Formula; Symmetry; Functional; Remark; Volume [Å^3/atom]
Ti4TaCrC4; P3m1; HISS; doubtful; 12.0